Computed values

MgSc$_{2}$O in R$\bar{3}$m | HSE12s | atomic volume 17.1 Å³/atom
GaGeAs in R$\bar{3}$m, at the lattice parameters of GaGeSb | DFT-r2SCAN | mean nearest-neighbour distance 2.580 Å | mean distance between the arsenic site and the 4 closest atoms 2.599 Å
Hf3S2Se2Te2 in P3m1 | rVV10 | incompressibility 33 GPa
LaRuNAs in P4/nmm | DFT-r2SCAN | atomic volume 17.3 Å³/atom
SnGeN$_{2}$ in P6$_{3}$/mmc | DFT-r2SCAN | DOS within ~0.2 eV of E$_{F}$ 0.062 states/eV per atom
Cs2SnCl4Br2 in I4/mmm | PET-MAD-S 1.6 (machine-learned potential) | formation energy per atom -1.73 eV/atom
GeSi3 in P3m1 | PET-MAD-S 1.6 (machine-learned potential) | atomic volume 20.8 Å³/atom
tin(IV) oxide (SnO$_{2}$) in C2/m | DFT (LDA) | calculated energy gap 1.16 eV; vs measured: SnO2 (rutile, P42/mnm): band gap = 3.7 eV
In3AlSb4 in Amm2 | DFT-PBEsol (remark: without LO-TO splitting) | highest optical phonon frequency at Γ 292 cm^-1
W2SiGe in Cmmm | HSE12 | DOS within ~0.2 eV of E$_{F}$ 0.503 states/eV per atom | mean Fermi speed 8.552 10⁵ m/s
CaAs$_{2}$O$_{6}$ in C2/m | DFT-r2SCAN | hole conductivity effective mass (directional harmonic mean) 2.218 m₀ | G$_{H}$ 25.75 GPa | modulus of elasticity (Hill average) 60.85 GPa | ν (Hill average) 0.181 | v$_{L}$ (polycrystal) 4.291 km s⁻¹
Rb$_{2}$H$_{2}$Te in C2/c | mBEEF | atomic volume 31.9 Å³/atom
Al$_{4}$Se$_{3}$S$_{3}$ in Cm | r2SCAN+D3(BJ) | a-axis length 19.30 Å | b-axis lattice constant 3.656 Å | c lattice constant 6.304 Å | ρ 3.464 g/cc | mean nearest-neighbour distance 2.319 Å | lattice parameter β (conventional cell) 108.1 deg
YSc2AlN4 in R-3m, -1.6% biaxial strain in the (10-10) plane | M06-SX | calculated energy gap 1.35 eV
InAl5AsSb5 in P3m1, +3% biaxial strain in the (11-20) plane, other dimensions held | TM | calculated energy gap 0.44 eV
AgTl2AsTe2 in I-4m2 | PET-MAD-S 1.6 (machine-learned potential) | C$_{44}$ 17.13 GPa | ν (Hill average) 0.374 | v$_{L}$ (polycrystal) 2.897 km s⁻¹ | polycrystalline transverse sound velocity 1.300 km s⁻¹ | Debye temperature from elastic wave velocities 135.2 K
MgScZr in I4mm | PET-MAD-S 1.6 (machine-learned potential) (remark: without LO-TO splitting) | highest optical phonon frequency at Γ 229 cm^-1
YAlGe in Cmcm | DFT-HSE06 | formation energy per atom -0.61 eV/atom
NaYSeTe in R3m | WC | hole conductivity effective mass (directional harmonic mean) 0.364 m₀
Ca$_{2}$CoNiIn$_{4}$ in Amm2, at the lattice parameters of Ca$_{2}$NiAuIn$_{4}$ | MACE-MPA-0 (machine-learned potential) | lowest Γ-point phonon frequency excluding acoustic modes (imaginary reported as negative) 61.89 cm^-1
Cs2Sn2Cl5I in Amm2, -2% biaxial strain in the (001) plane | DFT-HSE06 | calculated smallest valence-to-conduction band gap at the same k-point 1.842 eV | strain energy per atom 4.786 meV per atom | mean in-plane stress (negative in compression) -1.042 GPa
Y$_{2}$CuAl$_{3}$ in P3m1 | DFT-PBEsol (remark: without LO-TO splitting) | highest optical phonon frequency at Γ 372 cm^-1
AgSnGaF$_{6}$ in P3, (0001) plane strained biaxially by +3% | DFT-r2SCAN (remark: without LO-TO splitting) | highest optical phonon frequency at Γ 517 cm^-1
BaCuGe3 in I4mm | DFT-r2SCAN | atomic volume 21.2 Å³/atom